r2SCAN+rVV10 predicts that the reaction H* + H* → H2(g) (recombinative desorption) at facing atoms of two dimer rows (Ge-H and Ge-H) on Ge(001)-(2×1):H (surface cell area 2.56 nm²) has a H-H distance at the transition state (a bond that the reaction forms) of 1.09 Å, a Ge-H distance at the transition state (a bond that the reaction breaks, shorter of two) of 1.91 Å, a Ge-H distance at the transition state (a bond that the reaction breaks, longer of two) of 1.91 Å and a lower bound on the transition state's imaginary frequency of 1229 cm-1.